* Ni2CoMn3(PO4)6 (P1): r²SCAN+U shear modulus 48.7 GPa, Young's modulus 132 GPa, Poisson ratio 0.35, density 3.64 g/cm³, hydrostatic bulk modulus 150 GPa, universal anisotropy index 1.9
* K4US5 (I4): r²SCAN r2SCAN gap without the coupling 1.14 eV
* PdSn2 (Fm-3m): r²SCAN bulk modulus 90 GPa
* LiTlPu2O8 (Cmmm): r²SCAN electron mass (along c) 2.1 m_e, electron mass (along b) 8.5 m_e, electron mass (along a) 14 m_e